Simulation summary

Compound  System  Method  Remark  Standard reduction potential vs SHE [V]
aqueous [Ru(SO4)(H2O)5]⁺/[Ru(SO4)(H2O)5] redox couple  ligand, in any protonation state: sulfate  PBE0-D3(BJ)/SMD//B3LYP-D4 with 12 explicit outer waters  the method's mean absolute error on like measurements is 0.19 V; a structure keeps a stray imaginary mode  0.10
aqueous half-reaction [WO2(OH)2(H2O)2] + e⁻ ⇌ [WO(OH)4(H2O)]⁻  -  r²SCAN-D4/SMD//B3LYP-D4 with no outer waters and a literature proton hydration energy  the same calculation in ωB97M-V/SMD missed its lab check; the method's mean absolute error on like measurements is 0.26 V  -1.08
aqueous half-reaction [MoO2Cl(OH)(H2O)2] + e⁻ ⇌ [MoOCl(OH)3(H2O)]⁻  -  r²SCAN-D4/SMD//B3LYP-D4 with 12 explicit outer waters  the method's mean absolute error on like measurements is 0.30 V  -0.31
aqueous half-reaction [RuF(H2O)5]³⁺ + e⁻ ⇌ [RuF(H2O)5]²⁺  -  ωB97M-V/SMD//B3LYP-D4 with no outer waters and a literature proton hydration energy  this method missed its lab check; the method's mean absolute error on like measurements is 0.49 V  2.71